compound, symmetry, theory, result
orthorhombic Ba2U2O7, No. 74, r2SCAN+U, mean phonon frequency ⟨ω⟩ for Ba atoms 92 cm⁻¹; mean phonon frequency ⟨ω⟩ for U atoms 151 cm⁻¹; mean phonon frequency ⟨ω⟩ for O atoms 345 cm⁻¹
monoclinic zirconium triselenide, No. 11, r2SCAN+rVV10, mean phonon frequency ⟨ω⟩ for Zr atoms 181 cm⁻¹; mean phonon frequency ⟨ω⟩ for Se atoms 147 cm⁻¹
olivine-type NaHoGeO4, -, DFT-r2SCAN, mean phonon frequency ⟨ω⟩ for Na atoms 203 cm⁻¹; mean phonon frequency ⟨ω⟩ for Ho atoms 139 cm⁻¹; mean phonon frequency ⟨ω⟩ for Ge atoms 300 cm⁻¹; mean phonon frequency ⟨ω⟩ for O atoms 445 cm⁻¹
rhombohedral Ba4Ir3NbO12, No. 166, DFT-r2SCAN, mean phonon frequency ⟨ω⟩ for Ba atoms 98 cm⁻¹; mean phonon frequency ⟨ω⟩ for Ir atoms 194 cm⁻¹; mean phonon frequency ⟨ω⟩ for Nb atoms 253 cm⁻¹; mean phonon frequency ⟨ω⟩ for O atoms 419 cm⁻¹
tetragonal DyCr4Al8, No. 139, DFT-r2SCAN, mean phonon frequency ⟨ω⟩ for Dy atoms 99 cm⁻¹; mean phonon frequency ⟨ω⟩ for Cr atoms 219 cm⁻¹; mean phonon frequency ⟨ω⟩ for Al atoms 261 cm⁻¹
DyGaO3, Pnma, DFT-r2SCAN, mean phonon frequency ⟨ω⟩ for Dy atoms 138 cm⁻¹; mean phonon frequency ⟨ω⟩ for Ga atoms 242 cm⁻¹; mean phonon frequency ⟨ω⟩ for O atoms 439 cm⁻¹
Cu3AsS4, Pmn21, DFT-r2SCAN, mean phonon frequency 200 cm⁻¹; Debye temperature ΘD based on the mean phonon frequency ⟨ω⟩ 383 K; width of the widest forbidden frequency range between phonon bands 67 cm⁻¹; phonon zero-point energy EZP 37.1 meV atom⁻¹; isochoric specific heat capacity (298 K) 0.462 J/g·K
tetragonal gallium(III) nitride, No. 136, DFT-r2SCAN, mean phonon frequency ⟨ω⟩ for Ga atoms 241 cm⁻¹; mean phonon frequency ⟨ω⟩ for N atoms 591 cm⁻¹
tetragonal RbLa9Ir4O24, No. 87, DFT-r2SCAN, mean phonon frequency 296 cm⁻¹; Debye temperature ΘD based on the mean phonon frequency ⟨ω⟩ 568 K; width of the widest forbidden frequency range between phonon bands 35 cm⁻¹; phonon zero-point energy EZP 55.1 meV atom⁻¹; isochoric specific heat capacity (298 K) 0.312 J/g·K
BaCo(PO4)2, R-3, r2SCAN+U, mean phonon frequency ⟨ω⟩ for Ba atoms 84 cm⁻¹; mean phonon frequency ⟨ω⟩ for Co atoms 348 cm⁻¹; mean phonon frequency ⟨ω⟩ for P atoms 611 cm⁻¹; mean phonon frequency ⟨ω⟩ for O atoms 509 cm⁻¹
Ca3YRhO6, R-3c, DFT-r2SCAN, mean phonon frequency ⟨ω⟩ for Ca atoms 204 cm⁻¹; mean phonon frequency ⟨ω⟩ for Y atoms 213 cm⁻¹; mean phonon frequency ⟨ω⟩ for Rh atoms 261 cm⁻¹; mean phonon frequency ⟨ω⟩ for O atoms 392 cm⁻¹
WMoTe4, P-6m2, r2SCAN+rVV10, mean phonon frequency ⟨ω⟩ for W atoms 147 cm⁻¹; mean phonon frequency ⟨ω⟩ for Mo atoms 206 cm⁻¹; mean phonon frequency ⟨ω⟩ for Te atoms 140 cm⁻¹
Ag2ScInS4, I-4, DFT-r2SCAN, mean phonon frequency ⟨ω⟩ for Ag atoms 64 cm⁻¹; mean phonon frequency ⟨ω⟩ for Sc atoms 226 cm⁻¹; mean phonon frequency ⟨ω⟩ for In atoms 121 cm⁻¹; mean phonon frequency ⟨ω⟩ for S atoms 239 cm⁻¹
Zn3MnSe4, P-43m, DFT-r2SCAN, mean phonon frequency ⟨ω⟩ for Zn atoms 138 cm⁻¹; mean phonon frequency ⟨ω⟩ for Mn atoms 177 cm⁻¹; mean phonon frequency ⟨ω⟩ for Se atoms 146 cm⁻¹
orthorhombic MgAlBO4, No. 62, DFT-r2SCAN, mean phonon frequency ⟨ω⟩ for Mg atoms 338 cm⁻¹; mean phonon frequency ⟨ω⟩ for Al atoms 437 cm⁻¹; mean phonon frequency ⟨ω⟩ for B atoms 826 cm⁻¹; mean phonon frequency ⟨ω⟩ for O atoms 555 cm⁻¹
rhombohedral BaIr2O6, No. 146, DFT-r2SCAN, mean phonon frequency 353 cm⁻¹; Debye temperature ΘD based on the mean phonon frequency ⟨ω⟩ 677 K; width of the widest forbidden frequency range between phonon bands 29 cm⁻¹; phonon zero-point energy EZP 65.6 meV atom⁻¹; isochoric specific heat capacity (298 K) 0.278 J/g·K